- Cu(111) (clean surface), tricarbonyl(trimethylenemethane)ruthenium adsorbed on a full inhibitor layer of octylphosphonic acid (bound by OctPO3H2 → PC8H18O3* + ½ H2; 5.4 per nm²), 1.48 nm² cell, gas at 10 Pa: transition-state theory on rev-vdW-DF2//r2SCAN+rVV10 (remark: not checked against measurements; with estimated vibrations) log10(equilibrium coverage) of the molecularly adsorbed species at 250 °C, as a fraction of sites and with reactions neglected -11.8
- amorphous HfO2 with 6.7 OH/nm², Hf(NO3)4 adsorbed on a full inhibitor layer of aniline (bound by aniline + OH* → C6H6N* + H2O; 4.2 per nm²), less one molecule per cell,, 1.19 nm² cell, gas at 10 Pa: transition-state theory on rev-vdW-DF2//r2SCAN+rVV10 (remark: not checked against measurements; one patch of a glass that a learned potential made; with estimated vibrations) log10(equilibrium coverage) of the molecularly adsorbed species at 250 °C, as a fraction of sites and with reactions neglected -8.7
- bare TiN(100) surface, MoO2Cl2 adsorbed on a full inhibitor layer of isopropanol (bound by iPrOH → C3H7O* + ½ H2; 5.0 per nm²), less one molecule per cell,, 1.78 nm² cell, gas at 10 Pa: transition-state theory on optB88-vdW//r2SCAN+rVV10 (remark: not checked against measurements; it binds more strongly between the inhibitors; with estimated vibrations) log10(equilibrium coverage) of the molecularly adsorbed species at 400 °C, as a fraction of sites and with reactions neglected -3.6
- W(110) (clean surface), MoO2Br2 adsorbed on a full inhibitor layer of aniline (bound by aniline → C6H6N* + ½ H2; 2.7 per nm²), less one molecule per cell,, 1.48 nm² cell, gas at 10 Pa: transition-state theory on r2SCAN+rVV10 (remark: not checked against measurements; with estimated vibrations) log10(equilibrium coverage) of the molecularly adsorbed species at 400 °C, as a fraction of sites and with reactions neglected 0.0
- amorphous SiO2 with 4.1 OH/nm², GaCl3 adsorbed on a full inhibitor layer of (dimethylamino)trimethylsilane (bound by SiMe3(NMe2) + H* → SiC3H9* + C2H7N; 2.8 per nm²), less one molecule per cell,, 1.45 nm² cell, gas at 10 Pa: transition-state theory on rev-vdW-DF2//r2SCAN+rVV10 (remark: not checked against measurements; one patch of a glass that a learned potential made; the slab has a lower form; with estimated vibrations) log10(equilibrium coverage) of the molecularly adsorbed species at 250 °C, as a fraction of sites and with reactions neglected -5.1
- bare Ru(0001), dimethylbis(methylcyclopentadienyl)hafnium adsorbed on a full inhibitor layer of aniline (bound by aniline → C6H6N* + ½ H2; 1.9 per nm²), 1.57 nm² cell, gas at 10 Pa: transition-state theory on rev-vdW-DF2//r2SCAN+rVV10 (remark: not checked against measurements; with estimated vibrations) log10(equilibrium coverage) of the molecularly adsorbed species at 250 °C, as a fraction of sites and with reactions neglected -7.4
- amorphous Si3N4 with 4.3 NH2 and 4.3 NH per nm², bis(ethylcyclopentadienyl)ruthenium adsorbed on a full inhibitor layer of phenol (bound by phenol → C6H5O* + H*; 1.7 per nm²), 1.16 nm² cell, gas at 10 Pa: transition-state theory on optB88-vdW//r2SCAN+rVV10 (remark: not checked against measurements; one patch of a glass that a learned potential made; the slab has a lower form; with estimated vibrations) log10(equilibrium coverage) of the molecularly adsorbed species at 250 °C, as a fraction of sites and with reactions neglected -2.5
- Pt(111) (clean surface), H2 adsorbed on a full inhibitor layer of trimethoxy(propyl)silane (bound by Si(nPr)(OMe)3 → SiC6H15O3* + ½ H2; 1.8 per nm²), 1.67 nm² cell, gas at 10 Pa: transition-state theory on optB88-vdW//r2SCAN+rVV10 (remark: r2SCAN+rVV10 missed its lab check on layers' densities and losses) log10(equilibrium coverage) of the molecularly adsorbed species at 250 °C, as a fraction of sites and with reactions neglected -8.2
- amorphous Al2O3 with 7.2 OH/nm², WCl5 adsorbed on a full inhibitor layer of acetylacetone (enol) (bound by Hacac + OH* → C5H7O2* + H2O; 3.6 per nm²), less one molecule per cell,, 1.11 nm² cell, gas at 10 Pa: transition-state theory on r2SCAN+rVV10 (remark: not checked against measurements; one patch of a glass that a learned potential made; the slab has a lower form; with estimated vibrations) log10(equilibrium coverage) of the molecularly adsorbed species at 400 °C, as a fraction of sites and with reactions neglected -4.1
- hydroxylated monoclinic ZrO2(-111), with 4.5 bridging OH per nm², carrying the product of Mo(C6H6)2 → Mo(C6H6)* + C6H6, H2 adsorbed, 1.33 nm² cell, gas at 10 Pa: transition-state theory on optB88-vdW//r2SCAN+rVV10 (remark: not checked against measurements; the precursor's own reaction is doubtful) log10(equilibrium coverage) of the molecularly adsorbed species at 250 °C, as a fraction of sites and with reactions neglected -7.6
- amorphous MoO3 with 4.1 OH per nm² (a model of molybdenum's native oxide), carrying the product of O-H* + Ru(tmm)(CO)3 → O-Ru(CO)3(tmm·H)*, H2 adsorbed, 1.46 nm² cell, gas at 10 Pa: transition-state theory on HSE06-D3(BJ)//r2SCAN+rVV10 (remark: not checked against measurements; one patch of a glass that a learned potential made) log10(equilibrium coverage) of the molecularly adsorbed species at 250 °C, as a fraction of sites and with reactions neglected -6.0